Crystal	Space group	Functional	Result
YMn9Si2	I41/amd	r2SCAN	m(Y) -0.05 μ_B
TiAgAu2	P4/mmm	r2SCAN	m(Ti) 0.77 μ_B
ScMnCu4In2	P4/mmm	r2SCAN	m(Mn) 4.01 μ_B
BaCuCrS3	Cmcm	r2SCAN	m(Cr) 2.92 μ_B
ScZr5Cu6	Immm	r2SCAN	m(Sc) 0.06 μ_B
Sr2InPuS5	Cmc21	r2SCAN+rVV10	m(Pu) 4.69 μ_B
Cs5PuO6	C2/m	r2SCAN+U	m(Pu) 1.30 μ_B
BaMgIn	Imm2	r2SCAN	m(Mg) 0.05 μ_B
ZnFeVO4	C2/m	r2SCAN+U	m(Fe) 3.97 μ_B
RbPu3Br8	Pm-3m	r2SCAN+rVV10	m(Pu) 5.42 μ_B
La2YbNbO6	P21/c	r2SCAN	m(La) 0.03 μ_B; m(Yb) -0.11 μ_B; m(Nb) 0.46 μ_B
CePu2O4	Fd-3m	r2SCAN+U	m(Ce) 1.12 μ_B; m(O) -0.04 μ_B
HfCo2Au	P4/mmm	r2SCAN	m(Hf) -0.23 μ_B; m(Co) 0.82 μ_B
Ba2IrN2	I4/mmm	r2SCAN	m(Ir) 0.18 μ_B; m(N) 0.06 μ_B
TiCrPt6	P4/mmm	r2SCAN	m(Ti) 0.08 μ_B; m(Cr) 3.33 μ_B
Y6NiSi2S14	P3	r2SCAN	m(Ni) 1.41 μ_B